According to r²SCAN, the MnP-type NiSi (101) twin boundary with C in place of Si (0.99 solute atoms per nm²) (remark: not checked against measurements; a lower structure may exist) has a segregation energy from the same sort of site in bulk NiSi (negative if bound) (most stable site) of -0.46 eV.